Within PBEsol, hexagonal molybdenum tungsten nitride MoW2N3 (#190) ((11-20) plane strained biaxially by +1%) is found to have a volume of 10.2 Å³/atom. NbP (P63/mmc) (started as NiAs type) was studied in PBE (remark: doubtful: it includes the strain energy of another functional's geometry), where its energy relative to the Pnma structure equals -84.41 meV/atom. monoclinic tungsten molybdenum nitride W3Mo5N8 (#8) was studied in PW91 (remark: doubtful: it includes the strain energy of another functional's geometry), where its formation energy equals -0.37 eV/atom. Within PBEsol, NaCl-type HfC (remark: without LO-TO splitting) is found to have a highest zone-center phonon frequency of 451 cm-1. Within PET-MAD-S 1.6+D3(BJ) (machine-learned potential), In2PSb (R3m) is found to have a bulk modulus of 54 GPa. rhombohedral barium cadmium fluoride BaCdF4 (#166) was studied in HSE06, where its theoretical smallest direct gap equals 6.504 eV. cubic SiSn (#216) was studied in PBE, where its Poisson's ratio (Hill average) equals 0.225, its Vickers hardness (empirical estimate) equals 5.626 GPa, its longitudinal speed of sound in a polycrystal equals 4.907 km/s, its transverse speed of sound in a polycrystal equals 2.921 km/s and its elastic Debye temperature equals 317.4 K. Within PBE, rhombohedral Ba2BiTaO6 ((0001) plane strained biaxially by +1%) is found to have a mean electron effective mass of 0.50 m_e. Within PBEsol, BaSrZr2O6 (Amm2) (+3.6% biaxial strain in the (001) plane) is found to have a lattice constant a of 8.608 Å, a lattice constant b of 6.089 Å, a lattice constant c of 5.739 Å, a density of 5.558 g/cm³, a mean distance to the nearest neighbour of 2.238 Å and a longest distance from Zr to its first shell of neighbours of 2.181 Å. monoclinic magnesium zinc oxide MgZn5O6 (#8) ((001) plane strained biaxially by -1.6%) was studied in LDA, where its mean electron effective mass equals 0.19 m_e. Within PET-MAD-S 1.6 (machine-learned potential), cubic iridium indium arsenide IrInAs (#216) (remark: without LO-TO splitting) is found to have a highest zone-center phonon frequency of 165 cm-1. Within PBEsol, rhombohedral In2PAs (#160) ((0001) plane strained biaxially by +2.4%) (remark: doubtful: it includes the strain energy of another functional's geometry) is found to have an energy relative to the unstrained cell of 25.54 meV/atom. trigonal zirconium molybdenum nitride ZrMoN2 (#164) ((11-20) plane strained biaxially by +1%) was studied in PBE, where its lattice constant a equals 2.986 Å, its lattice constant c equals 5.903 Å, its density equals 7.908 g/cm³, its mean distance to the nearest neighbour equals 2.236 Å, its shortest distance from Mo to its first shell of neighbours equals 2.209 Å and its longest distance from Mo to its first shell of neighbours equals 2.212 Å. Within AM05, rhombohedral Co-Ni-Cu compound Co2Ni3Cu2 (#160) ((0001) plane strained biaxially by -3%) is found to have a net magnetic moment of 0.69 μB/atom. Within r2SCAN, rhombohedral cobalt nickel silicide CoNi4Si10 (#166) is found to have a lattice constant a of 3.787 Å, a lattice constant c of 46.39 Å, a density of 4.968 g/cm³, a mean distance to the nearest neighbour of 2.299 Å, a shortest distance from Ni to its first shell of neighbours of 2.301 Å and a longest distance from Ni to its first shell of neighbours of 2.371 Å. Within PBE, orthorhombic PbSnSTe (#25) ((001) plane strained biaxially by -1.5%) is found to have a theoretical band gap of 0.00 eV.